| compound | system | theory | remark | result |
|---|---|---|---|---|
| otherwise H-covered Si(001)-2×1 | reaction SiHCl3(g) → SiHCl2* + Cl* (dissociative adsorption; SiHCl2 goes to the Ge atom and Cl to the Si atom) at neighbouring atoms of two dimers in one row (bare Si and bare Ge), 2.36 nm² cell | r2SCAN+rVV10 | - | length of the newly formed Si-Ge bond in the product 2.37 Å; length of the newly formed Cl-Si bond in the product 2.08 Å |
| Ge(100)-(2×1) with two H per dimer, one on each dimer atom | reaction Ge-H* + SiH4 → Ge-SiH3* + H2, 1.28 nm² cell | r2SCAN+rVV10 | other bonds change too | Si–Ge bond length of the newly formed bond in the product 2.37 Å |